Calculated properties

At the SCAN+rVV10 level, HfPd5 (Cmmm) shows a formation energy per atom of -0.68 eV atom⁻¹.

At the DFT-PBEsol level, SnSi<sub>5</sub> (I-4m2) shows a formation energy per atom of 0.09 eV atom⁻¹.

According to DFT-PBEsol, ZnPdP (F-43m) has a formation energy per atom of -0.24 eV atom⁻¹.

At the DFT (r2SCAN) level, BaIn<sub>2</sub> (P6/mmm) shows a formation energy per atom of -0.60 eV atom⁻¹.

At the BLYP level, La<sub>2</sub>PtSn<sub>3</sub> (Imm2) (remark: doubtful: it includes the strain energy of another functional's geometry) shows a formation energy per atom of -0.60 eV atom⁻¹.

According to RPA@r2SCAN, SrBeAsH (P3m1) has a formation energy per atom of -0.86 eV atom⁻¹.

At the hybrid DFT (HSE06) level, SnCd<sub>3</sub>STe<sub>3</sub> (Pm) shows a formation energy per atom of -0.39 eV atom⁻¹.

According to r2SCAN+D3(BJ)-ATM, RbKBr2F2 (Cmcm) has a formation energy per atom of -2.07 eV atom⁻¹.

According to DFT (r2SCAN), Ti3V (Cmcm) has a formation energy per atom of 0.07 eV atom⁻¹.

At the WC level, KAg<sub>2</sub>PTe<sub>4</sub> (I-42m) shows a formation energy per atom of -0.11 eV atom⁻¹.

At the hybrid DFT (HSE06) level, MgHfIrIn (F-43m) shows a formation energy per atom of -0.44 eV atom⁻¹.

At the PET-OMat-S (machine-learned potential) level, KSrP (R-3m) shows a formation energy per atom of -0.64 eV atom⁻¹.

According to AM05, CaMg<sub>3</sub>Zn (I4mm) has a formation energy per atom of -0.03 eV atom⁻¹.

At the DFT-PBEsol level, high-pressure orthorhombic FeP<sub>4</sub> shows a formation energy per atom of -0.50 eV atom⁻¹.

According to PET-MAD-S 1.6 (machine-learned potential), chalcopyrite LiGaSe<sub>2</sub> has a formation energy per atom of -1.06 eV atom⁻¹.

At the DFT (r2SCAN) level, NNd₃Pb (Pm-3m) shows a formation energy per atom of -1.06 eV atom⁻¹.

At the r2SCAN+D3(BJ) level, HfZrPtSe6 (P3m1) shows a formation energy per atom of -1.19 eV atom⁻¹.

At the r2SCAN+D3(BJ) level, CrSiTe<sub>3</sub> (R-3) shows a formation energy per atom of -0.34 eV atom⁻¹.

At the hybrid DFT (HSE06) level, CdIn<sub>2</sub>GeSb<sub>3</sub>As (Cm) shows a formation energy per atom of -0.14 eV atom⁻¹.

According to hybrid DFT (HSE06), TaAgAl (I4mm) has a formation energy per atom of -0.06 eV atom⁻¹.

According to r2SCAN+rVV10, Sb<sub>2</sub>Ga<sub>2</sub>AlN<sub>5</sub> (R3m) (remark: doubtful: it includes the strain energy of another functional's geometry) has a formation energy per atom of -0.16 eV atom⁻¹.

At the hybrid DFT (HSE06) level, NaRhTe<sub>2</sub> (R-3m) shows a formation energy per atom of -0.77 eV atom⁻¹.

According to r2SCAN+D3(BJ)-ATM, Sc2GaN3 (C2/m) has a formation energy per atom of -1.54 eV atom⁻¹.

According to DFT-PBEsol, In3AsS3 (Cm) has a formation energy per atom of -0.42 eV atom⁻¹.

At the BEEF-vdW level, CdZnGe (Cmcm) (remark: doubtful: it relaxed to a cell whose proportions differ from the given one's by over 8%) shows a formation energy per atom of 0.16 eV atom⁻¹.

According to r2SCAN+SOC, TaAgInSn (Pmmm) has a formation energy per atom of 0.28 eV atom⁻¹.

According to DFT (r2SCAN), RhCu<sub>5</sub> (R32) has a formation energy per atom of 0.03 eV atom⁻¹.

According to hybrid DFT (HSE06), Mg2ScWS5O (P1) has a formation energy per atom of -1.37 eV atom⁻¹.

At the TPSS level, BaCa<sub>2</sub>C<sub>3</sub>N<sub>6</sub> (C2/m) (remark: doubtful: it includes the strain energy of another functional's geometry) shows a formation energy per atom of -0.90 eV atom⁻¹.

According to OFR2, MgZnCd5Te7 (Cm) (remark: doubtful: it includes the strain energy of another functional's geometry) has a formation energy per atom of -0.54 eV atom⁻¹.

At the DFT (LDA) level, ordered InP<sub>0.75</sub>Sb<sub>0.25</sub> (Pmm2) shows a formation energy per atom of -0.16 eV atom⁻¹.

According to hybrid DFT (HSE06), GaAlSSe<sub>2</sub> (Cc) has a formation energy per atom of -0.89 eV atom⁻¹.